DFT results

Crystal & Case & Theory & Calculated smallest valence-to-conduction band gap at the same k-point [eV] \\
\hline
InSbTe3 & sheet & r²SCAN & 1.143 \\
MoSe2 & sheet, two layers, turned 180°, Se over Se & HSE06@PBE & 2.128 \\